Computed values

rhombohedral Sr3Ta4O12F2 (R-3m) by HSE → calculated minimum direct energy gap 5.26 eV